Simulation summary

Crystal, Symmetry, Case, Method, WF [eV]
ThPt2, #139, "(100) surface plane, 8.3-Å-thick slab", HLE17, 4.23
Y6SbTe3S2, C2/m, "(010) surface, 6.2 Å film", HISS, 2.58
WAlO4, #65, "(010) surface plane, 10.0-Å-thick slab", GGA-PBEsol, 5.08
V3W2Mo3, Immm, "(100) surface, 4.6 Å film", AM05, 3.46